DFT results

* cubic BaZrO$_{3}$, Cr$_{\mathrm{Zr}}$ defect, 25% Cr-doped: r2SCAN meta-GGA lattice constant a 4.134 Å, mean distance from the doped site to its 6 nearest neighbours 1.984 Å, change in volume per atom -4.952 %
* Mg$_{6}$ZnGa$_{2}$ intermetallic in No. 189: HSE06 hybrid DFT volume 19.9 Å³/atom
* Ru3AuAl4 in Pmmm, Pd substituting for Ru (14-fold site), 1 in 12: SCAN+rVV10 substitution energy -0.07 eV
* CdZn$_{2}$STe$_{2}$ in No. 21, neutral Te$_{\mathrm{Cd}}$ defect, 24-site supercell, all Δμ = 0 relative to the elemental phases: HSE06 hybrid DFT (remark: doubtful: it includes the strain energy of another functional's geometry) formation energy 2.47 eV
* AlB$_{3}$P$_{2}$As$_{2}$ in No. 156: HSE06 hybrid DFT density of states within about 0.4 eV of the Fermi level 0.087 states/eV per atom
* Al4Fe8U in C2/m, neutral Al-on-Fe antisite defect (site 1 of 2), 26-atom cell: MS0 (remark: doubtful) density of states within about 0.4 eV of the Fermi level 0.708 states/eV per atom, spin polarisation near the Fermi level -30.70 %, net spin moment of the cell 24.64 μB, largest spin moment on one atom 2.415 μB
* FeRh$_{2}$Al$_{8}$ intermetallic, slab cut parallel to the (001) plane, approximately 11 Å thick, indexed in the ordered unit cell, with Ga on the outermost Al sites: HISS density of states within about 0.2 eV of the Fermi level 0.217 states/eV per atom, largest spin moment on one atom 2.406 μB
* Fe$_{5}$Si (iron silicide) in No. 164, (11$\bar{2}$0) surface plane, 7.9 Å slab: WC work function 4.74 eV